First-principles data

HSE12s predicts that a neutral Mo vacancy in MoSi3C4 [Pmm2] (32-atom cell) has a density of states within about 0.4 eV of the Fermi level of 0.197 states/eV per atom. PBEsol predicts that Zr4CO [P2/m, no. 10] has a density of states within about 0.4 eV of the Fermi level of 0.799 states/eV per atom, a shear modulus (Hill average) of 50.67 GPa, a Young's modulus (Hill average) of 136.3 GPa, a Poisson's ratio (Hill average) of 0.345, a longitudinal speed of sound in a polycrystal of 5.643 km/s and a transverse speed of sound in a polycrystal of 2.748 km/s. PBEsol predicts that a neutral native mercury interstitial (Hg_i) in Rb5Hg19 [I4/m, no. 87] (24-site supercell) has a density of states within about 0.4 eV of the Fermi level of 0.374 states/eV per atom. PBEsol gives Zn2Al7 [P-31m] (remark: doubtful) a density of states within about 0.4 eV of the Fermi level of 0.337 states/eV per atom. vdW-DF2 gives Ti5Nb [P2/m, no. 10] a density of states within about 0.4 eV of the Fermi level of 1.698 states/eV per atom. optB88-vdW predicts that LaIrZn [Pnma, no. 62] has a density of states within about 0.4 eV of the Fermi level of 0.527 states/eV per atom. PBEsol predicts that Ir6Te15Se [R-3] (close pair) has a density of states within about 0.4 eV of the Fermi level of 0.328 states/eV per atom and an interaction energy of the pair (negative for attraction) of 0.060 eV. HSE06 predicts that mercury substituting for indium (Hg_In) in β-W-type Nb3In (1/8 substitution) has a density of states within about 0.4 eV of the Fermi level of 1.045 states/eV per atom. mBEEF gives Pt6Pd5Ga [Immm, no. 71] a density of states within about 0.4 eV of the Fermi level of 1.159 states/eV per atom. r2SCAN gives Al substituting for Ge in Zr4AuGe [P4/mcc] (1 in 4) a density of states within about 0.4 eV of the Fermi level of 0.947 states/eV per atom. HSE06+D3(BJ) predicts that Hf2TaSSe5 [P3m1, no. 156] has a density of states within about 0.4 eV of the Fermi level of 0.215 states/eV per atom. optB88-vdW gives magnesium substituting for aluminum (Mg_Al) in B2 IrAl (1/16 substitution) a density of states within about 0.4 eV of the Fermi level of 0.228 states/eV per atom. HSE12 gives Co2Ni2Ge3Si5 [Cm] a density of states within about 0.4 eV of the Fermi level of 0.149 states/eV per atom. PBEsol predicts that CaCu6Al6 [C2/m, no. 12] has a density of states within about 0.4 eV of the Fermi level of 0.287 states/eV per atom. r2SCAN predicts that a neutral Fe-on-Si antisite in TiFeSi [Pnma] (24-atom cell) has a density of states within about 0.4 eV of the Fermi level of 0.621 states/eV per atom. HSE06 predicts that a neutral selenium vacancy (Vac_Se) (site 2 of 4) in Mo3VSe8 [Pmm2, no. 25] (24-site supercell) (remark: doubtful: the cells may be in different spin or electronic states, so their differences needn't come from the stated change) has a density of states within about 0.4 eV of the Fermi level of 0.083 states/eV per atom. optB86b-vdW predicts that a neutral gold vacancy (V_Au) in Hf5Fe2Au [I4/mcm, no. 140] (32-site supercell) has a density of states within about 0.4 eV of the Fermi level of 0.911 states/eV per atom. HSE06 predicts that a neutral gold-on-palladium antisite defect (Au_Pd) (next to 2 Au and 6 Sn) in Pd2AuAgSn4 [P2/m, no. 10] (32-site supercell) has a density of states within about 0.4 eV of the Fermi level of 0.293 states/eV per atom. PBEsol predicts that Y3ScGa2Se6 [Cm, no. 8] has a density of states within about 0.4 eV of the Fermi level of 0.477 states/eV per atom, a shear modulus (Hill average) of 31.05 GPa, a Young's modulus (Hill average) of 78.35 GPa, a highest zone-centre vibration of the computed cell of 221.4 cm⁻¹, an energy of mixing from YScSe2 and YGaSe2 in the R3m structure of 17.60 meV/atom and a Poisson's ratio (Hill average) of 0.262. PBEsol predicts that a neutral yttrium vacancy (V_Y) in YCo2Si2 [I4/mmm, no. 139] (25-site supercell) has a density of states within about 0.4 eV of the Fermi level of 0.567 states/eV per atom. PBEsol gives manganese substituting for niobium (Mn_Nb) in Nb3Ir [Pm-3n, no. 223] (1/24 substitution) a density of states within about 0.4 eV of the Fermi level of 0.782 states/eV per atom, a spin polarisation near the Fermi level of 1.56 % and a largest spin moment on one atom of 2.169 μB. r²SCAN+D3(BJ)+SOC gives iridium substituting for rhodium (Ir_Rh) in Mg3Rh3In [R-3m, no. 166] (1/12 substitution) a density of states within about 0.4 eV of the Fermi level of 0.294 states/eV per atom. optB88-vdW predicts that I substituting for Se (site 1 of 8) in Ta2WMoSe8 [P3m1] (1 in 24) has a density of states within about 0.4 eV of the Fermi level of 0.340 states/eV per atom. HSE06 gives a neutral carbon-on-nitrogen antisite defect (C_N) (site 3 of 3) in Ta4Nb4CN3 [P3m1, no. 156] (48-site supercell) a density of states within about 0.4 eV of the Fermi level of 0.339 states/eV per atom.